Q: What does r2SCAN give for CeThO4 (space group R-3m)?
A: The shear modulus is 85 GPa and the E is 222 GPa.

Q: What does r2SCAN give for Ru₄AlSi₃ (space group No. 139)?
A: The shear modulus is 126 GPa and the E is 326 GPa.

Task: estimate the r2SCAN result for ScZrTa₄C₄ (space group No. 166).
Answer: shear modulus 164 GPa and E 398 GPa

Task: estimate the r2SCAN+U result for V₃O₅ (space group No. 36).
Answer: shear modulus 78 GPa and E 205 GPa

Q: What does r2SCAN+rVV10 give for arsenopyrite-type RhP2 (space group P21/c)?
A: The shear modulus is 120 GPa and the E is 297 GPa.

Task: estimate the r2SCAN result for Cs₂BaI₄ (space group No. 122).
Answer: shear modulus 3 GPa and E 9 GPa

Task: estimate the PBEsol result for Zr2Ir3Pt3 (space group Pmmm).
Answer: shear modulus 154 GPa and E 389 GPa

Q: What does r2SCAN+U give for CsCr₂OsO₆ (space group No. 63)?
A: The shear modulus is 26 GPa and the E is 69 GPa.

Q: What does PBEsol give for Ti₂Mn₃Al (space group No. 194)?
A: The shear modulus is 83 GPa and the E is 220 GPa.

Q: What does r2SCAN give for Al2WO6 (space group P-31m)?
A: The shear modulus is 185 GPa and the E is 452 GPa.

Task: estimate the r2SCAN+U result for PbNiO₃ (space group No. 148).
Answer: shear modulus 64 GPa and E 168 GPa

Q: What does r2SCAN give for TiWB₂ (space group No. 38)?
A: The shear modulus is 240 GPa and the E is 565 GPa.

Q: What does PBEsol give for NbVMn₄ (space group No. 216)?
A: The shear modulus is 85 GPa and the E is 231 GPa.

Q: What does r2SCAN give for TiTaFe2 (space group Fm-3m)?
A: The shear modulus is 91 GPa and the E is 231 GPa.

Q: What does r2SCAN give for ScSiTe₃ (space group No. 148)?
A: The shear modulus is 13 GPa and the E is 31 GPa.

Q: What does r2SCAN give for Ti₆Ni₅Ga (space group No. 2)?
A: The shear modulus is 47.8 GPa and the E is 130 GPa.

Task: estimate the r2SCAN result for Ti3CoN (space group Pm-3m).
Answer: shear modulus 116 GPa and E 288 GPa

Task: estimate the r2SCAN result for TiNb4S8 (space group R3m).
Answer: shear modulus 68 GPa and E 163 GPa

Q: What does r2SCAN give for Co₄Al (space group No. 87)?
A: The shear modulus is 71 GPa and the E is 188 GPa.

Q: What does r2SCAN give for FeGe2As (space group R3m)?
A: The shear modulus is 25 GPa and the E is 66 GPa.

Task: estimate the r2SCAN result for ScRh₃Al (space group No. 12).
Answer: shear modulus 81 GPa and E 212 GPa

Task: estimate the r2SCAN result for LiNbMoB6 (space group P-6m2).
Answer: shear modulus 227 GPa and E 524 GPa

Q: What does r2SCAN give for Co₂Ni₁₃ (space group No. 2)?
A: The shear modulus is 108 GPa and the E is 279 GPa.

Q: What does r2SCAN give for SrMn₂GaGe (space group No. 107)?
A: The shear modulus is 45 GPa and the E is 107 GPa.

Q: What does r2SCAN give for MgAl₂(AsO₄)₂(OH)₂·8H₂O (space group No. 2)?
A: The shear modulus is 32 GPa and the E is 82 GPa.

Task: estimate the r2SCAN+U result for MgFeV₄O₁₂ (space group No. 10).
Answer: shear modulus 40 GPa and E 97 GPa

Q: What does r2SCAN give for Sm6Fe2Ga (space group Immm)?
A: The shear modulus is 22 GPa and the E is 57 GPa.

Task: estimate the r2SCAN result for Co₅Ge (space group No. 65).
Answer: shear modulus 77 GPa and E 202 GPa

Q: What does r2SCAN+rVV10 give for Li₄AsH (space group No. 36)?
A: The shear modulus is 37 GPa and the E is 83 GPa.

Q: What does r2SCAN give for Zn₃(PO₄)₂ (space group No. 43)?
A: The shear modulus is 23 GPa and the E is 56 GPa.

Task: estimate the r2SCAN result for CoNiIn₃ (space group No. 21).
Answer: shear modulus 35 GPa and E 94 GPa

Q: What does r2SCAN+D4 give for W₂₆S₅₃ (space group No. 8)?
A: The shear modulus is 32 GPa and the E is 79 GPa.